Computed values

At the HSE level, the (110) facet of Fr2TeS2 [#36] (12.8 Å film) shows a calculated band gap of 2.5 eV.